Calculations on Ba2Cd in P4/mmm with r2SCAN+rVV10 yield a calculated band gap E_g of 0.00 eV. Calculations on K2NiF4-type CdCs2Cl4 with HSE06 yield a calculated smallest direct gap of 5.06 eV. Calculations on BaTe3 in P-421m with HSE06 yield a calculated smallest direct gap of 1.59 eV. With r2SCAN+D4, we obtain for PtOF2 in Cmc21 a cell volume per atom of 11.9 Å³ per atom. With r2SCAN, we obtain for Cd2PtRhH2 in P4/mmm a shear modulus of 43 GPa and a Young modulus of 117 GPa. With vdW-DF3-opt2, we obtain for GeSbAsTe in Pm a ρ of 6.04 g/cm3 and an electronic density of states at the Fermi level N(E_F) of 0.08 per eV per atom. With PBE, we obtain for TmPdGa in Pnma a cell volume per atom of 19.3 Å³ per atom. With PBE, we obtain for Be4BO4N in R3m a net magnetic moment μ of 0.00 Bohr magnetons per atom.